First-principles data

NiF2(110), reaction Ni* + 2 F* + H(Me2amd)(g) → Ni vacancy + NiF(Me2amd)(g) + HF(g) (Me2amd = N,N'-dimethylacetamidinate) at a top Ni atom (originally bonded to 5 F), 1.20 nm² cell by ωB97M-V//r²SCAN+rVV10 (remark: r2SCAN+rVV10 missed its lab check on which materials etch) → overall reaction energy per removed atom 5.27 eV
transition state in the aqueous oxidation of the Ge-Ge bond of GeH2(GeH3)-GeH3 (a cluster model of germanium) by HO2⁻, 6 further explicit waters, etchant at 1 mol/L, one-step oxidation; at this point: 2 Ge-O bonds form, Ge-Ge breaks and O-O breaks by ωB97M-V/SMD//B3LYP-D4 (remark: probably too high, as this functional overestimates saddles with a long O-O bond) → Ge-Ge Wiberg bond order (bond to the leaving group) 0.69, partial charge on the central Ge from IAO population analysis 0.14 e, net atomic charge of the leaving Ge from IAO population analysis 0.46 e, Wiberg bond index of the forming Ge–O bond 0.23
silanol-terminated SiO$_2$ (α-cristobalite, (101) face) with 4.9 single ≡Si–OH sites per nm², C atom (in C12H14O3Y; bonded to 3 C and Y; C-C 1.41 to 1.49 Å, C-Y 2.71 Å) of the adsorbed product of the step O-Y(MeCp)2* + O3 → O-Y(MeCp)(MeCpO3)* (earlier: Y(MeCp)3 binds at O-H and loses MeCp as MeCpH), surface concentration Γ = 0.61 nm⁻² by r²SCAN+rVV10 (remark: the product may have lower forms) → z − z(top heavy atom of the adsorbate-free surface) 3.3 Å
aluminum arsenide (AlAs) (space group F$\bar{4}$3m), (001)[100] shear loading, all other σ$_{ij}$ = 0 by DFT-PBEsol → true (Cauchy) shear stress when sheared by 1.4% 0.73 GPa, true (Cauchy) shear stress when sheared by 3.5% 1.81 GPa, true (Cauchy) shear stress when sheared by 7% 3.61 GPa, true (Cauchy) shear stress when sheared by 10.5% 5.36 GPa, true (Cauchy) shear stress when sheared by 14% 7.09 GPa, true (Cauchy) shear stress when sheared by 17.5% 8.61 GPa
HfO$_2$:(Sc,P) in the polar Pca2₁ phase, on 3.12% and 3.12% of cation sites respectively, fully relaxed, one Hf$_{30}$ScPO$_{64}$ SQS, uniform switching through the tetragonal P4_2/nmc structure by DFT (LDA) (remark: the same calculation in r2SCAN+rVV10 missed its lab check; the tetragonal structure is distorted; real films switch at far lower fields) → homogeneous-switching coercive field from the path's steepest slope, forward 46.1 MV/cm, E$_c$,int from the path's maximum slope, backward direction 21.2 MV/cm
MoF$_6$* → MoF$_5$* + F* on Si-terminated Mo$_3$Si(110) with 8.9 Si/nm² preadsorbed, surface cell area 1.35 nm² by optB88-vdW//rev-vdW-DF2 (remark: the same calculation in rev-vdW-DF2 missed its lab check on clean surfaces' barriers; further bonds break past the saddle) → E$_{TS}$ − E$_{IS}$, with the adsorbed reactant as initial state 0.30 eV, E$_a$,app (from the gas-phase reactant) -1.63 eV, transition-state energy relative to that on the clean surface, both referenced to the gas phase -0.07 eV
reaction Rh(EtCp)(CO)2* + O* → Rh(EtCp)(CO)* + CO2* on Rh(111) precovered with 7.6 O per nm², surface cell area 1.57 nm² by r²SCAN+rVV10//rev-vdW-DF2 (remark: the same calculation in rev-vdW-DF2 missed its lab check on clean surfaces' barriers; the layer rearranges into a higher form than its reference, and a lower one may exist; the layer has a lower arrangement that the search missed; the search may have missed a lower arrangement of the layer; the slab's lower magnetic state isn't used) → E$_{TS}$ − E$_{IS}$, with the reactants adsorbed separately as the initial state 1.05 eV
amorphous indium gallium zinc oxide with an atomic ratio of In:Ga:Zn = 3:2:1, O atom (bonded to 2 In and 1 Ga; 3.18 Å from the defect) at an O vacancy (charge 0; the missing O was bonded to 1 In, 1 Ga and 1 Zn; nearest metals Zn at 2.1 Å, In at 2.3 Å, Ga at 2.5 Å, Ga at 2.6 Å and Zn at 3.2 Å) by DFT-r2SCAN (remark: such values missed their lab check; a learned potential made the glass) → C_Q(¹⁷O) -4.14 MHz, quadrupole asymmetry parameter η 0.77
gas-phase dissociation MoCl(NCMe)2⁺ (rearranged) → MoCl(NCMe) + MeCN⁺, NCMe: acetonitrile by ωB97M-V//ωB97X-D3(BJ) (remark: not checked against measurements; unsure, as CCSD(T) disagrees; a ground state's spin is unsure) → 0 K dissociation energy 7.19 eV
uncovered (0001) face of cobalt, intact adsorbed H2O, surface concentration Γ = 1.19 nm⁻² by r²SCAN on r²SCAN+rVV10 geometries → work function of the adsorbate-covered surface 4.40 eV
bare Si(100) in the p(2×2) buckled-dimer reconstruction, surface Si atom (bonded to 3 Si, and to N of the adsorbate; 0.3 Å below the adsorbate-free surface's top heavy atom; one of 2 alike) beside intact adsorbed Ta(NtBu)(NEt2)3, surface concentration Γ = 0.42 nm⁻² by r²SCAN on r²SCAN+rVV10 geometries (remark: at best metastable, as a reacted form is lower) → Q$_{Bader}$ of Si (ground state) 0.41 e, Bader atomic charge q(Si) in the core-hole final state, hole charge counted -0.51 e, spread of initial-state Si 2p3/2 binding-energy shifts over like sites (maximum minus minimum) 0.06 eV
zircon (ZrSiO$_4$), pair made of a fluorine-for-oxygen substitution and a lanthanum-for-zirconium substitution, charge -1, spin 1/2, about Cs symmetry, nucleus: O with 1 Si at 1.62 Å and 2 Zr at 2.06 to 2.35 Å, 2.35 Å from the atom with the most spin by DFT-HSE06 (remark: this charge is never the stable one) → ¹⁷O isotropic hyperfine coupling constant 1.18 MHz, A$_{dip}$(¹⁷O) (A∥ = A$_{iso}$ + 2A_dip) -1.02 MHz, nuclear quadrupole coupling constant of ¹⁷O -3.03 MHz, η 0.39, atomic spin population (Voronoi partitioning) 0.013 electrons, PAW-sphere p spin population of the atom 0.001 electrons
β-silicon nitride (space group P6$_3$/m), pair made of a silicon-on-nitrogen antisite and a silicon-on-nitrogen antisite, charge +1, spin 1/2, on the N site with 3 Si at a mean 1.73 Å and the N site with 3 Si at a mean 1.73 Å, about C3 symmetry, nucleus: N with 3 Si at 1.71 to 1.73 Å, 5.42 Å from the atom with the most spin, mean of 3 alike by DD-PBE0 on HSE06 geometries (remark: this charge is never the stable one) → isotropic hyperfine parameter A$_{iso}$ of ¹⁴N 0.56 MHz, ¹⁴N dipolar HFCC A$_{dip}$ (A∥ = A$_{iso}$ + 2A_dip) 0.14 MHz, ¹⁴N quadrupole coupling constant e²qQ/h -2.27 MHz, atomic spin population (Voronoi partitioning) 0.002 electrons
monoclinic hafnia, lutetium-for-hafnium substitution, charge state -1 by DFT-r2SCAN → Bader partial charge q on one hafnium atom lying 3.5 Å from the defect center 2.65 e, Bader partial charge q on one oxygen atom lying 3.6 Å from the defect center -1.30 e, Bader partial charge q on one oxygen atom lying 4.5 Å from the defect center -1.36 e
SiHI$_3$ adsorbed on Ni-terminated δ-Ni$_2$Si(100) (axes b < a < c) precovered with 15.3 Si per nm², surface cell area 1.05 nm² by rev-vdW-DF2 (remark: this method missed its lab check on clean surfaces; an adsorbed state may be short-lived; it may split as it lands; the clean surface was searched harder than the layer; it binds differently on the clean surface) → shift in adsorption energy vs. the clean surface (positive if weaker) 1.66 eV
interstitial Sb in amorphous Ta$_{75}$Si$_{25}$, optimized from starting points in the largest free-volume pockets, avg. over sites by RPBE on r²SCAN geometries (remark: the same calculation in r2SCAN missed its lab check; a learned potential made the glass; other atoms move most in some hops; single hops understate the barrier to diffusion) → energy barrier of the most facile single hop 1.35 eV, solution energy at the saddle point of the lowest-barrier hop, relative to bulk Sb 3.39 eV
reaction SiH4* → SiH3* + H* on Si-terminated C54-TiSi2(111) precovered with 3.9 (Cp) per nm², surface cell area 1.82 nm² by RPBE//rev-vdW-DF2 (remark: the layer has a lower arrangement that the search missed; the saddle has no imaginary mode on a rigid slab; the barrier may be too low, as DFT didn't follow the whole path; the reactant is unbound in this method, so this means little) → E$_{TS}$ − E$_{IS}$, with the adsorbed reactant as initial state 1.61 eV
clean Si-Co-Si trilayer-terminated CoSi$_2$(111), W atom (bonded to 5 Cl, and to Co and 2 Si of the surface) of intact adsorbed WCl5, surface concentration Γ = 0.91 nm⁻² by r²SCAN on r²SCAN+rVV10 geometries (remark: may be in another magnetic state; at best metastable, as a reacted form is lower) → Q$_{Bader}$ of W (ground state) 1.68 e, Bader atomic charge q(W) in the core-hole final state, hole charge counted 1.28 e, site-resolved W spin moment in the electronic ground state -0.01 μB, local spin magnetic moment on W in the core-hole state -1.53 μB, core-hole-induced increase in the adsorbate's Bader electron count (overestimates CT) 1.21
CH$_3$OH* → CH$_3$* + OH* on C$_6$H$_6$-precovered Mo(321) (1.2 C$_6$H$_6$/nm²), surface cell area 1.67 nm² by r²SCAN+rVV10//rev-vdW-DF2 (remark: not checked against measurements) → reaction energy at infinite separation of the adsorbed species -2.52 eV
AlN(10$\bar{1}$0) with one OH on each surface Al atom and one H on each surface N atom, surface O atom (bonded to H and Al, and to Zr of the adsorbate; donating an H bond to O; level with the adsorbate-free surface's top heavy atom; one of 2 alike) beside intact adsorbed ZrCl4, surface concentration Γ = 1.08 nm⁻² by r²SCAN ΔSCF on r²SCAN+rVV10 geometries (remark: its lab check passed, but had no case like this; the surface is metastable, as it has a lower form) → O 1s binding energy (referenced to the vacuum level of the adsorbate-free surface, calibrated to one measured line) 536.95 eV
protolytic elimination of HBr from Ta(CH$_3$O)$_2$Br$_3$ + CH$_3$OH to form Ta(CH$_3$O)$_3$Br$_2$ in the gas phase by ωB97X-D3(BJ) → reacting Ta-Br bond length in reactant 1 2.45 Å, Ta–Br Mayer bond order in the first reactant (reacting bond) 1.10, Hirshfeld stockholder charge of the first reactant's tantalum atom 0.62 e, r(H-O) for the reacting bond of reactant 2 0.96 Å, MBO(H–O) for the reacting bond in the second reactant 0.98
c-boron nitride, magnesium interstitial, charge state 0, 1×10²⁰ defects per cm³ by r²SCAN + T-matrix and Boltzmann transport (remark: this method missed its lab check) → κ$_L$ (300 K, boundary MFP 20 nm) 46.1 W m-1 K-1, κ$_L$ (300 K, boundary MFP 100 nm) 89.9 W m-1 K-1, κ$_L$ (300 K, boundary MFP 1000 nm) 137 W m-1 K-1
Al$_2$SiO$_5$ on (0001)-oriented GaN, added Si atom (bonded to 3 N at 1.89 to 1.91 Å; 0.7 Å into the GaN from the interface at the Ga face (0001) of GaN) at a Ga dangling bond (backed by three N) with Si in place of the Ga (charge 0; 0.7 Å into the GaN from the interface at the Ga face (0001) of GaN) in a stack by r²SCAN ΔSCF on HSE06 geometries (remark: atoms' shifts narrowly missed their lab check; one small model of the interface; the frozen core made Si's shifts 12% too large in test molecules; includes this model's interface dipole) → Si 2p XPS peak shift toward higher binding energy from the average position inside the amorphous Al$_2$SiO$_5$ before the defect is introduced -2.24 eV
Sr-doped m-ZrO$_2$ (space group P21/c), 3.12 cat.% Sr, with 1.56% compensating and 3.12% uncompensated vacancies on the O sites, σ = 0, single SQS configuration, Zr$_{31}$SrO$_{61}$ by DFT-HSE06 (remark: not checked against measurements) → direction-averaged clamped-strain static permittivity 19.6, direction-averaged optical permittivity 4.87, smallest principal static relative permittivity, strain-clamped 16.5, middle eigenvalue of the static dielectric tensor at fixed strain 20.3, ε$_{max}$^S (static, largest principal value) 21.9